DFT results

| Compound | Case | Method | Remark | Result |
|---|---|---|---|---|
| interstitial H in amorphous In-Zn oxide (In:Zn = 1:2) | 156-atom sample no. 5, Fermi level at the conduction band minimum, against ½H2 | r2SCAN meta-GGA | a learned potential made the glass; not checked against measurements; the trap may ionise in a larger cell; includes a lasting rearrangement of the glass | minimum E_form over sites (q = -1, hydroxyl next to 2 trapped electrons) 0.47 eV |
| a-SiO2 with an OH site density of 4.1 sites/nm² | MoF6 adsorbed on a full inhibitor layer of (dimethylamino)trimethylsilane (bound by SiMe3(NMe2) + H* → SiC3H9* + C2H7N; 2.8 per nm²), less one molecule per cell,, cell footprint 1.45 nm² | transition-state theory on HSE06-D3(BJ)//r²SCAN+rVV10 | not checked against measurements; one patch of a glass that a learned potential made; the slab has a lower form; with estimated vibrations | log10(k_des/s⁻¹) for molecular desorption at 250 °C 12.4; log10(k_des/s⁻¹) for molecular desorption at 400 °C 13.1 |
| amorphous phase of In-Ga-Zn-O with 2:1:3 cation stoichiometry | O atom (bonded to 3 In and 1 Zn; 2.73 Å from the defect) at an O vacancy holding one H (charge -1; as H on metal; the missing O was bonded to 2 In and 1 Zn; nearest metals Zn at 1.8 Å, In at 2.1 Å, In at 2.3 Å, In at 3.3 Å and In at 3.4 Å) | HSE06 on r²SCAN geometries | such values missed their lab check; a learned potential made the glass; metals trap two of the electrons, and in HSE06 such forms are almost never as stable as charge +1; includes a lasting rearrangement of the glass | ¹⁷O NMR quadrupolar coupling parameter C_Q 1.96 MHz |
| diamond cubic Si | V_Si–Li_i pair, total spin moment of 2 μB in the +1 charge state and 3 μB in the 0 charge state | HSE06 hybrid DFT | the spin is unsure; one vibration describes it poorly; such values missed their lab check | Huang–Rhys factor S for relaxation in charge state +1 from the geometry of charge state 0 11; ħΩ (charge +1, +1/0 configuration coordinate) 15 meV; Huang–Rhys factor S for relaxation in charge state 0 from the geometry of charge state +1 10; ħΩ (charge 0, +1/0 configuration coordinate) 20 meV; spectral width of the emission at T = 0 K (e⁻ capture, initial q = +1) 0.10 eV |